First-principles data

- amorphous HfO2 surface with an OH density of 6.7 nm⁻², (cyclopentadienyl)tris(dimethylamido)hafnium adsorbed on a full inhibitor layer of 1,3-dimethylimidazol-2-ylidene (bound by IMe + H* → C5H9N2*; 0.8 per nm²), supercell area 1.19 nm², p_gas = 10 Pa: transition-state theory on optB88-vdW//r²SCAN+rVV10 (remark: not checked against measurements; it binds more strongly between the inhibitors; one patch of a glass that a learned potential made; with estimated vibrations) log10 of the equilibrium site occupancy (fraction of sites) by the intact molecule at 250 °C, neglecting reactions -6.4
- clean ruthenium (0001) surface, reaction [C5H6O2]H* + CoCp2 → [C5H6O2]Co(C5H5)* + CpH (CoCp2 = bis(cyclopentadienyl)cobalt) at a full inhibitor layer of acetylacetone (enol) (bound by Hacac → C5H7O2* + ½ H2; 2.5 per nm²), 1.57 nm² periodic slab model: r²SCAN+rVV10 transition-state H–C distance (reacting atoms) 1.34 Å, transition-state Co–O distance (reacting atoms) 1.98 Å, transition-state O–H distance (reacting atoms) 1.28 Å, shortest reacting Co–C distance at the TS (of 5) 2.10 Å, rTS(Co–C), longest of 5 reacting contacts 3.13 Å
- β-Si3N4(0001) with 6.0 Si-H and 6.0 NH per nm², reaction Si-H* + HfCp(NMe2)3 → Si-Hf(C5H5)(NMe2)2* + HNMe2 (HfCp(NMe2)3 = (cyclopentadienyl)tris(dimethylamido)hafnium), 1.50 nm² cell, gas at 10 Pa: transition-state theory on optB88-vdW//r²SCAN+rVV10 (remark: r2SCAN+rVV10 missed its lab check on sticking probabilities; a lower path may exist; with estimated vibrations) common logarithm of the forward reaction rate coefficient (per second, from the adsorbed state) at 250 °C -10.0
- TiN(100) (clean surface), reaction Ru(EtCp)2 → C14H17Ru* + H* (by C-H scission, on the surface's metal atoms; Ru(EtCp)2 = bis(ethylcyclopentadienyl)ruthenium) at a full inhibitor layer of 1-octanethiol (bound by OctSH → C8H17S* + ½ H2; 5.6 per nm²), supercell area 1.78 nm², p_gas = 10 Pa: transition-state theory on optB88-vdW//r²SCAN+rVV10 (remark: not checked against measurements; from a constrained structure, not a true saddle; its electronic state is in doubt; the final products' energy is unknown; with estimated vibrations) common logarithm of the net per-site reaction rate in s⁻¹ at 150 °C, competition from other reactions ignored -77.4, common logarithm of the net per-site reaction rate in s⁻¹ at 250 °C, competition from other reactions ignored -62.8, common logarithm of the net per-site reaction rate in s⁻¹ at 350 °C, competition from other reactions ignored -52.8
- clean molybdenum (110) surface, reaction C6H17N2Si* → CH2* + C5H15N2Si* at a full inhibitor layer of bis(dimethylamino)dimethylsilane (bound by SiMe2(NMe2)2 → SiC6H17N2* + ½ H2; 2.0 per nm²), 1.54 nm² periodic slab model: rev-vdW-DF2//r²SCAN+rVV10 (remark: r2SCAN+rVV10 missed its lab check on layers' densities and losses; the products may lie far above their lowest places) energy of reaction to the adsorbed products -0.30 eV
- adsorbate-free TiN(100) versus a-Si3N4 with coverages of 4.3 NH2 nm⁻² and 4.3 NH nm⁻², initial uptake of bis(1-dimethylamino-2-propoxo)copper with no inhibitor, P_prec = 10 Pa: transition-state theory on optB88-vdW//r²SCAN+rVV10 (no better than guessing on published processes) (remark: r2SCAN+rVV10 missed its lab check on sticking probabilities; first steps on ideal surfaces, not a film's selectivity; one patch of a glass that a learned potential made; the limits are for a further step that takes 1 s or no time; the slab has a lower form; this approach missed its lab check on selectivity; uptake on TiN(100) may be too high) lower bound on log₁₀(r_TiN(100)/r_Si3N4) at 150 °C 0.0, upper end of the estimated range of log10 of the TiN(100)-to-Si3N4 uptake rate ratio at 150 °C 1.9
- hydroxylated monoclinic ZrO2(-111) facet bearing 4.5 bridging OH groups per square nanometer, reaction O-H* + Ru(acac)3 → O-Ru(acac)2* + Hacac (Ru(acac)3 = tris(acetylacetonato)ruthenium), supercell area 1.33 nm², p_gas = 10 Pa: transition-state theory on rev-vdW-DF2//r²SCAN+rVV10 (remark: this method missed its lab check on sticking probabilities; a lower, reacted state exists; crowded by its periodic images) Arrhenius activation energy of the reaction from the adsorbed state at 250 °C 0.95 eV, common logarithm of the forward reaction rate coefficient (per second, from the adsorbed state) at 250 °C 3.2, log10 of the reverse rate constant in s⁻¹ at 250 °C 3.9, log10 of the probability of reaction per gas-surface collision at 250 °C -8.0
- dried amorphous SiO2, with strained, exposed Si and 1.4 free OH per nm², reaction O-H* + RuCp2 → O-Ru(C5H5)* + CpH (RuCp2 = bis(cyclopentadienyl)ruthenium), 1.45 nm² cell: r²SCAN+rVV10 (remark: one patch of a glass that a learned potential made; the slab has a lower form) H–C separation at the saddle point for the bond that forms 1.16 Å, Ru–O separation at the saddle point for the bond that forms 2.82 Å, O–H separation at the saddle point for the bond that breaks 1.68 Å, lower bound on the imaginary frequency of the transition state 267 cm^-1
- amorphous Ta2O5 with 4.7 OH per nm², carrying the product of O-H* + MoCp2H2 → O-MoH(C5H5)2* + H2, reaction MoH(C5H5)2* + H2 → MoH2(C5H5)* + CpH, 1.27 nm² cell: r²SCAN+rVV10 (remark: not checked against measurements; one patch of a glass that a learned potential made; the precursor's own reaction is doubtful; the slab has a lower form) activation barrier relative to the adsorbed state 1.99 eV, TS energy relative to separated reactants 1.92 eV, E(adsorbed products) − E(separated reactants) 0.55 eV, overall energy change of reaction from isolated reactants to isolated products 2.17 eV, E(separated products) − E(separated reactants), with the surface annealed 1.95 eV, by-product desorption energy 1.62 eV
- clean copper (111) surface, reaction [C4H7O2]* + Ru(tmm)(CO)3 → [C4H7O2]Ru(tmm)(CO)2* + CO (Ru(tmm)(CO)3 = tricarbonyl(trimethylenemethane)ruthenium) at a full inhibitor layer of butanoic acid (bound by nPrCOOH → C4H7O2* + ½ H2; 6.1 per nm²), less one molecule per cell,, 1.48 nm² periodic slab model: optB88-vdW//r²SCAN+rVV10 (remark: not checked against measurements; an unconfirmed saddle) TS energy relative to separated reactants 1.80 eV, activation barrier relative to the adsorbed state 2.34 eV
- Co(0001), with a full layer of H in fcc hollows, reaction Ru(tmm)(CO)3 → Ru(tmm)(CO)2* + CO* (Ru(tmm)(CO)3 = tricarbonyl(trimethylenemethane)ruthenium), 0.84 nm² cell, gas at 10 Pa: transition-state theory on optB88-vdW//r²SCAN+rVV10 (remark: r2SCAN+rVV10 missed its lab check on sticking probabilities; a by-product's leaving isn't counted; a lower path may exist; another reaction may be faster; the product can fall back, so it assumes a further step that takes 1 s) common logarithm of the net per-site reaction rate in s⁻¹ at 150 °C, competition from other reactions ignored -20.5, common logarithm of the net per-site reaction rate in s⁻¹ at 250 °C, competition from other reactions ignored -16.9, common logarithm of the net per-site reaction rate in s⁻¹ at 350 °C, competition from other reactions ignored -15.0, common logarithm of the net per-site reaction rate in s⁻¹ at 450 °C, competition from other reactions ignored -14.2
- bare W(110), reaction Y(MeCp)3 → C18H20Y* + H* (by C-H scission; Y(MeCp)3 = tris(methylcyclopentadienyl)yttrium) at a full inhibitor layer of (dimethylamino)trimethylsilane (bound by SiMe3(NMe2) → SiC5H14N* + ½ H2; 2.0 per nm²), less one molecule per cell,, 1.48 nm² cell, gas at 10 Pa: transition-state theory on rev-vdW-DF2//r²SCAN+rVV10 (remark: not checked against measurements; with estimated vibrations) Arrhenius activation energy of the reaction from the adsorbed state at 250 °C 1.11 eV, common logarithm of the forward reaction rate coefficient (per second, from the adsorbed state) at 250 °C 2.4, log10 of the reverse rate constant in s⁻¹ at 250 °C 2.7, log10 of the probability of reaction per gas-surface collision at 250 °C 0.0
- bare (001) surface of tetragonal β-Mo2N-type W2N, reaction MoCl5 → MoCl3* + Cl* + Cl* (in which further bonds part too), supercell area 1.46 nm², p_gas = 10 Pa: transition-state theory on r²SCAN+rVV10 (remark: this method missed its lab check on sticking probabilities; other bonds change too; the product can fall back, so it assumes a further step that takes 1 s; the slab has a lower form) common logarithm of the net per-site reaction rate in s⁻¹ at 150 °C, competition from other reactions ignored 3.6, common logarithm of the net per-site reaction rate in s⁻¹ at 250 °C, competition from other reactions ignored 3.1, common logarithm of the net per-site reaction rate in s⁻¹ at 350 °C, competition from other reactions ignored 2.7, common logarithm of the net per-site reaction rate in s⁻¹ at 450 °C, competition from other reactions ignored 2.4
- amorphous MoO3 with 4.1 × 10¹⁴ OH/cm² (model of Mo native oxide), reaction Ru(EtCp)2 → C14H17Ru* + H* (by C-H scission; Ru(EtCp)2 = bis(ethylcyclopentadienyl)ruthenium) at a full inhibitor layer of ethanol (bound by EtOH + OH* → C2H5O* + H2O; 3.4 per nm²), less one molecule per cell,, supercell area 1.46 nm², p_gas = 10 Pa: transition-state theory on r²SCAN+rVV10 (remark: not checked against measurements; from a constrained structure, not a true saddle; its electronic state is in doubt; one patch of a glass that a learned potential made; with estimated vibrations) log10 of the reverse rate constant in s⁻¹ at 250 °C -0.8